- one Ti atom on free-standing monolayer 1T-PtSe2 with two Se vacancies, one in each face and as close as they can be: HSE06+rVV10 on r2SCAN+rVV10 geometries (remark: not checked against measurements; may not be converged; a trap on the path costs more to leave) out-of-plane migration barrier through the layer from the landing site 0.45 eV
- one V atom on defect-free freestanding single-layer 1T-ZrS$_2$: rev-vdW-DF2 on r2SCAN+rVV10 geometries (remark: not checked against measurements; assumes that the spin changes freely) out-of-plane migration barrier through the layer from the landing site 2.24 eV
- one Mg atom on free-standing pristine monolayer 1T-ZrS2: HSE06+rVV10 on r2SCAN+rVV10 geometries (remark: not checked against measurements; may not be converged) out-of-plane migration barrier through the layer from the landing site 3.58 eV
- single Zn atom on freestanding 1T-SnS$_2$ monolayer with two S vacancies at nearest sites on opposite faces: r2SCAN+rVV10 (remark: not checked against measurements) out-of-plane migration barrier through the layer from the landing site 0.54 eV
- single Al atom on Se-deficient freestanding monolayer 1T-PtSe$_2$, one Se atom removed from the top surface: r2SCAN+rVV10 (remark: not checked against measurements; may not be converged; leaving the opening costs more) top-to-bottom penetration barrier (E$_b$) from the as-landed adsorbed state 2.63 eV, bottom-to-top penetration barrier (E$_b$) from the as-landed adsorbed state 0.04 eV
- Bi adatom on free-standing 1H-WS$_2$ monolayer with a WS_3 vacancy cut from the upper face, one W removed with three of its S neighbours: HSE06+rVV10 on r2SCAN+rVV10 geometries (remark: not checked against measurements) top-to-bottom penetration barrier (E$_b$) from the as-landed adsorbed state 1.92 eV, bottom-to-top penetration barrier (E$_b$) from the as-landed adsorbed state 1.81 eV
- single Rh atom on freestanding 1T-HfSe$_2$ monolayer with two Se vacancies at nearest sites on opposite faces: rev-vdW-DF2 on r2SCAN+rVV10 geometries (remark: not checked against measurements; the empty opening is metastable; assumes that the spin changes freely; leaving the opening costs more) out-of-plane migration barrier through the layer from the landing site 1.23 eV
- one Ga atom on free-standing graphene with a divacancy whose 4 rim atoms each carry one H: r2SCAN+rVV10 (remark: not checked against measurements) out-of-plane migration barrier through the layer from the landing site 1.97 eV
- single Sc adatom on freestanding single-layer h-BN with an N-centred tetravacancy (central N and its three neighbours removed): HSE06+rVV10 on r2SCAN+rVV10 geometries (remark: not checked against measurements; leaving the opening costs more; this method shows no barrier at that structure) out-of-plane migration barrier through the layer from the landing site -0.01 eV
- Cd (single atom) / free-standing pristine 1L 1H-MoSe$_2$: r2SCAN+rVV10 (remark: not checked against measurements) out-of-plane migration barrier through the layer from the landing site 5.13 eV
- lone bismuth adatom on suspended monolayer 1H-MoSe$_2$ with a molybdenum monovacancy: RPBE on r2SCAN+rVV10 geometries (remark: not checked against measurements; a trap on the path costs more to leave; assumes that the spin changes freely; leaving the opening costs more) out-of-plane migration barrier through the layer from the landing site 1.38 eV
- one Rh atom on a free-standing GaS monolayer missing one S atom from its upper face: HSE06+rVV10 on r2SCAN+rVV10 geometries (remark: not checked against measurements; a trap on the path costs more to leave; from below, a trap on the path costs more to leave; leaving the opening costs more) top-to-bottom penetration barrier (E$_b$) from the as-landed adsorbed state 2.31 eV, bottom-to-top penetration barrier (E$_b$) from the as-landed adsorbed state 0.28 eV
- Li adatom on free-standing O-doped 1H-MoTe$_2$ monolayer (one upper-face Te replaced by O): RPBE on r2SCAN+rVV10 geometries (remark: not checked against measurements) top-to-bottom penetration barrier (E$_b$) from the as-landed adsorbed state 2.64 eV, bottom-to-top penetration barrier (E$_b$) from the as-landed adsorbed state 2.05 eV
- single Cs adatom on freestanding single-layer h-BN with an B-centred tetravacancy (central B and its three neighbours removed): HSE06+rVV10 on r2SCAN+rVV10 geometries (remark: not checked against measurements) out-of-plane migration barrier through the layer from the landing site 6.52 eV
- Re single atom + V_S(top) in free-standing 1H-TaS$_2$ monolayer: RPBE on rev-vdW-DF2 geometries (remark: not checked against measurements) top-to-bottom penetration barrier (E$_b$) from the as-landed adsorbed state 2.18 eV, bottom-to-top penetration barrier (E$_b$) from the as-landed adsorbed state 2.18 eV
- one Co atom on a free-standing GaSe monolayer missing one Se atom from its upper face: rev-vdW-DF2 on r2SCAN+rVV10 geometries (remark: not checked against measurements; a trap on the path costs more to leave; from below, a trap on the path costs more to leave; leaving the opening costs more) top-to-bottom penetration barrier (E$_b$) from the as-landed adsorbed state 0.98 eV, bottom-to-top penetration barrier (E$_b$) from the as-landed adsorbed state 0.13 eV